[r2SCAN+D4] Cl4Si (space group I-43m), under an applied pressure of 1 GPa: CBM effective mass = 0.82 m_e
[rMS-RPBEl] CdIn2SiO6 (space group R3), +3% uniaxial strain along [0001]: CBM effective mass = 0.20 m_e
[DFT-r2SCAN] coesite (O2Si), (100)-plane biaxial strain: +1%: CBM effective mass = 0.48 m_e; vs measured: O2Si (amorphous): electron mass = 0.5 m_e (film, tunnelling effective mass, thermally grown thin oxide, Fowler-Nordheim tunnelling)
[DFT (LDA)] C4H8Cl2N8Zn (space group P21/c), under an applied pressure of 1.5 GPa: CBM effective mass = 2.45 m_e